r2SCAN run on AuNiSn (001) surface in I4/mmm, 6.3 Å slab finished: surface formation energy = 0.69 J/m²
PET-OMAD-S (machine-learned potential) run on PdAu in R-3m, (11-20) surface, 7.0 Å film finished: surface formation energy = 1.60 J/m²
PBEsol run on CdHgTe2 (110) surface in Pmc21, 4.0 Å slab finished: surface formation energy = 0.18 J/m²
PBEsol run on 2H-CuGaO2 in P63/mmc, (11-20) surface, 5.9 Å film finished: surface formation energy = 1.00 J/m²
LDA run on FeNiB2 in P21/m, (010) surface, 7.5 Å film (remark: doubtful: it includes the strain energy of another functional's geometry) finished: surface formation energy = 3.55 J/m²
MACE-MPA-0 (machine-learned potential) run on Ti2RuAl in P4/mmm, (110) surface, 6.6 Å film finished: surface formation energy = 1.77 J/m²
PBEsol run on Zr4AuP (101) surface in P4/mcc, 4.1 Å slab finished: surface formation energy = 1.75 J/m²
LDA run on LiMg2Sn (010) surface in Cm, 6.5 Å slab finished: surface formation energy = 0.74 J/m²